First-principles data

* a single Co adatom on Cu(111) with Bi in a quarter of its top layer: transition-state theory on RPBE with r²SCAN+rVV10's prefactor (remark: not checked against measurements; the added element's arrangement is assumed) hopping rate per path in the easiest direction at 25 °C 52000 s⁻¹, hopping rate per path in the easiest direction at 100 °C 1.8e+06 s⁻¹, hopping rate per path in the easiest direction at 250 °C 1.1e+08 s⁻¹, hopping rate per path in the easiest direction at 400 °C 1e+09 s⁻¹
* one Ni adatom on strained Rh(111) (ε_xx = ε_yy = +1.5%): transition-state theory on RPBE with PBEsol's prefactor (remark: not checked against measurements; only a scale, as the barrier is under 3 kT) hopping rate per path in the easiest direction at 400 °C 2e+11 s⁻¹
* one Au adatom on strained Al(111) (ε_xx = ε_yy = +3%): transition-state theory on r²SCAN+rVV10 (remark: not checked against measurements; only a scale, as the barrier is under 3 kT) hopping rate per path in the easiest direction at 250 °C 1.4e+11 s⁻¹, hopping rate per path in the easiest direction at 400 °C 2.4e+11 s⁻¹